DFT results

* KAuCl₃ (P2₁/c, no. 14): r2SCAN+rVV10 potassium electric field gradient (Vzz) -0.39 ×10²¹ V/m², K quadrupolar asymmetry parameter ηQ 0.74, magnitude of the K quadrupole coupling constant 0.568 MHz, highest-frequency K NQR line 0.309 MHz
* ordered Ge₀.₅Si₀.₅ (C2/m, no. 12): r2SCAN meta-GGA bulk modulus K 80 GPa
* C₄H₄N₆ (Fdd2, no. 43): r2SCAN+rVV10 electron DOS mass mde 8.3 mₑ, effective density of states in the conduction band at 300 K 6e+20 per cm³, ΔE to next CB 0.00 eV, effective hole mass 6.8 mₑ, hole density-of-states effective mass 10 mₑ, Nv at 300 K 7.9e+20 per cm³
* Ba2YS3 (P-3m1): r2SCAN+rVV10 Ba 5d PDOS at EF (states/eV/Ba atom) 0.34, Y 4d PDOS at EF (states/eV/Y atom) 0.73, S 3p PDOS at EF (states/eV/S atom) 0.036
* HfTaNb₄ (C2/m, no. 12): r2SCAN meta-GGA bulk modulus K 160 GPa
* CsKCo₂Cl₈ (P1̄, no. 2): r2SCAN+U+rVV10 TN 9.4 K, mean-field estimate of the ordering temperature 14 K, ΘCW -14 K, magnon band width 2.2 meV, maximum magnon velocity 1.5 km s⁻¹, slowest magnon speed 0.59 km s⁻¹
* TiVCP (P6̄m2, no. 187): r2SCAN meta-GGA (remark: metallic, and in good metals electrons carry most of the heat) B/G ratio 1.41, vl 9.17 km s⁻¹, transverse acoustic velocity 5.53 km s⁻¹, Debye-averaged speed of sound 6.11 km s⁻¹, θD 801 K, minimum lattice thermal conductivity κ_min 2.2 W m⁻¹ K⁻¹
* Gd2NBr3 (P-1): r2SCAN+rVV10 net magnetization 0.00 μB/atom
* Au2Zn2Bi (I4/mmm): r2SCAN meta-GGA density of states at the Fermi level 0.35 per eV per atom
* Sc₆GeSb₂Se₃ (C2/m, no. 12): r2SCAN meta-GGA germanium electric field gradient (Vzz) -0.86 ×10²¹ V/m², Ge quadrupolar asymmetry parameter ηQ 0.67, magnitude of the Ge quadrupole coupling constant 4.09 MHz, highest-frequency Ge NQR line 0.657 MHz, antimony electric field gradient (Vzz) -0.72 ×10²¹ V/m², Sb quadrupolar asymmetry parameter ηQ 0.03
* Mn₃Rh₄Si (I4/mmm, no. 139): r2SCAN meta-GGA E_f -0.62 eV per atom
* Ti₄Ru₅In (P4/mmm, no. 123): r2SCAN meta-GGA rigidity modulus 109 GPa, Young's modulus of elasticity 280 GPa, Poisson coefficient 0.29, crystal density 9.09 g cm⁻³, bulk modulus −V(∂P/∂V) 217 GPa, universal anisotropy index (5G_V/GR + KV/KR − 6) 0.20
* Rb2CuCl2F2 (Immm): r2SCAN meta-GGA m*h,b 0.92 mₑ, effective mass of holes in the a direction 6.1 mₑ
* La₂PdSn₂ (C2/m, no. 12): r2SCAN meta-GGA average Bader volume per La atom 24.9 Å3, average Bader volume per Pd atom 25.2 Å3, average Bader volume per Sn atom 31.9 Å3
* Sc₂ZrGa₄ (I4/mmm, no. 139): r2SCAN meta-GGA ⟨ε2^inter⟩ (800–2500 nm) 15
* Sr2AuRhO6 (C2/m): HSE06 hybrid DFT calculated electronic band gap 1.66 eV